DFT results

crystal; symmetry; case; method; remark; result
Mo3Co2NiSi3(11-20); P3m1; 3.8 Å film; PBEsol; -; surface energy 2.05 J/m²
BaZnSn2; Cmcm; -; r2SCAN; -; volume 29.1 Å³ per atom
matlockite-type BaFI; P4/nmm; (100) surface, 4.6 Å film; r2SCAN; -; electron affinity 1.92 eV
Ba2LaRuO6; P-1; Se on the O site (SeO) (site 3 of 3), 1 in 24; PBEsol; "not the ground state; doubtful: two programs disagree under PBEsol"; calculated gap between filled and empty levels 0.306 eV
FeNbF6; Fm-3m; vanadium on the Nb site, 1 in 4; LDA; -; "density of states within about 0.4 eV of the Fermi level 0.628 states/eV per atom; spin polarisation near the Fermi level -52.38 %; net spin moment of the cell 16.18 μB; largest spin moment on one atom 3.661 μB"
Hf3CoSi3; C2/m; -; r2SCAN; -; "lattice constant a 9.811 Å; lattice constant b 3.806 Å; lattice constant c 12.65 Å"
NbS2H; R3m; atomically thin sheet, 4 layers; r2SCAN+D3(BJ); doubtful; ionization potential 6.32 eV
KScSeTe(11-20); R3m; 4.1 Å film; HSE03; -; calculated smallest direct gap 2.751 eV
In2GaAlN4; Amm2; neutral vacant Al site (VAl), 32-atom cell; BEEF-vdW; doubtful: the cell, or its vacuum, may be too small for this result; "calculated widest gap near the Fermi level 0.561 eV; calculated gap between filled and empty levels 0.017 eV"
TaIrSi; Pnma; neutral Ir-on-Si antisite, 24-atom cell, from the pure elements; MACE-MPA-0 (machine-learned potential); -; formation energy 1.84 eV
TaMo5; P-3m1; -; MS0; -; density of states within about 0.2 eV of the Fermi level 0.514 states/eV per atom
wurtz-stannite Ag2CdSiS4; -; As on the S site (AsS) (site 1 of 3), 1 in 16; HSE06; -; "calculated gap between filled and empty levels 0.949 eV; net spin moment of the cell 1 μB; largest spin moment on one atom 0.311 μB"
FeV2O4; Fd-3m; Cd substituting for V, 1 in 8; PBEsol; -; substitution energy 2.61 eV
rock-salt MgSe; Fm-3m; Co substituting for Mg, 1 in 27; r2SCAN; -; "lattice constant a 5.463 Å; mean distance from the doped site to its 6 nearest neighbours 2.668 Å; change in volume per atom -0.566 %"
WRu3CoSi5(1 1 0); P4mm; 8.2 Å film; HISS; -; density of states within about 0.2 eV of the Fermi level 0.306 states/eV per atom
Zr2Rh2Au(1 0 0); P4/mbm; 11.0 Å film; r2SCAN; doubtful: the cells may differ in a second way, such as a distortion that only some of them made, so their differences needn't come from the stated change; surface energy 1.86 J/m²